Calculated properties

Sc3Ru2Pt(101) surface [#123], 12.2-Å-thick slab / PBEsol / surface energy: 2.3 J/m2
Cd2Zn4S3Se3 [#6], Cl_Se defect (site 2 of 3), substituted fraction x = 1/6 / HSE06 / calculated widest gap near the Fermi level: 1.363 eV / calculated gap between filled and empty levels: 0.000 eV
Cu2SnCl6 [#148] / PET-OMat-S+D3(BJ) (machine-learned potential) / lowest optical phonon at the zone centre (negative if imaginary): 60.02 cm⁻¹
Si2CGe [#26], neutral Ge_Si defect (site 3 of 4), 32-atom supercell / r2SCAN / mean outward shift of the defect site's first shell of neighbours: 0.064 Å / largest shift of a host atom: 0.066 Å
Ti5Si [R32] / r²SCAN-L / density of states within about 0.4 eV of the Fermi level: 0.947 states/eV per atom
MgZr4Zn [#123] / LDA / density of states within about 0.4 eV of the Fermi level: 0.965 states/eV per atom
Zn3CdHg2S6 [P1] / PET-OMat-S (machine-learned potential) / shear modulus (Hill average): 22.76 GPa / Young's modulus (Hill average): 60.45 GPa / highest zone-centre vibration of the computed cell: 304.1 cm⁻¹ / energy of mixing from Cd2HgS3 and Zn2HgS3 in the Cmc21 structure: 4.863 meV/atom / Poisson's ratio (Hill average): 0.328 / longitudinal speed of sound in a polycrystal: 4.063 km/s
TaSn3S8 [#164], neutral V_Sn defect (site 2 of 2), 36-atom supercell, referenced to the pure elements / r2SCAN (remark: doubtful: it includes the strain energy of another functional's geometry) / defect formation energy: 6.5 eV
CaMg5La2 [#12] / PBEsol / density of states within about 0.4 eV of the Fermi level: 0.846 states/eV per atom
Pd2Sn [#189], neutral V_Sn defect (9-fold site), Sn-rich environment, 27 atoms per supercell / rev-vdW-DF2 (remark: doubtful: it includes the strain energy of another functional's geometry) / defect formation energy: 1.9 eV
RuNiSi [#156], Mn_Ni defect (next to 3 Ni, 6 Ru and 5 Si), substituted fraction x = 1/12 / r2SCAN / substitution energy: 0.1 eV
Y3Rh3In2 [P63/mcm], Sn substituting for In, 1 in 8 / HISS / density of states within about 0.4 eV of the Fermi level: 0.460 states/eV per atom
NiBiTe [#156], Sb_Bi defect, substituted fraction x = 1/9 / rev-vdW-DF2 / density of states within about 0.4 eV of the Fermi level: 0.522 states/eV per atom
NiTa2S6 [C2/m], sheet, 1 layer / r²SCAN+rVV10 / work function: 5.7 eV
MgCd3Se4 [#156], neutral V_Cd defect (site 2 of 3), 32-atom supercell / r2SCAN / mean outward shift of the defect site's first shell of neighbours: -0.084 Å / largest shift of a host atom: 0.131 Å
IrAsTe [P21/c], (001) surface, 9.3 Å film / TM / calculated smallest direct gap: 0.184 eV
Ga4BAs5 [R3m], Al substituting for B, 1 in 4 / HSE06 / calculated widest gap near the Fermi level: 0.833 eV / calculated gap between filled and empty levels: 0.833 eV
La6CuSe5 [C2/m] / PBEsol / elastic Debye temperature: 246.0 K
Sc4Co2Cu(10-11) surface [#166], 11.2-Å-thick slab / HISS / work function: 3.0 eV
Sc4TiO4Se4(001) surface [#12], 16.2-Å-thick slab / PBEsol / surface energy: 0.8 J/m2
Ga5N2PAs2 [#8], neutral V_As defect (site 2 of 2), 30-atom supercell / SOGGA (remark: doubtful: the moment doesn't fit the electron count, so bands are partly filled on this k-mesh) / net spin moment of the cell: 0.766 μB / largest spin moment on one atom: 0.150 μB
AcZn2VN4(100) surface [#121], 13.4-Å-thick slab / r2SCAN / electron affinity: 4.2 eV
Y2LuAu5 [Amm2] / PBEsol / volume: 21 Å³/atom
La2Au4Ga3Sb [#115], neutral Ga_Au defect (site 2 of 3), 30-atom supercell, referenced to the pure elements / PBEsol / defect formation energy: 0.0 eV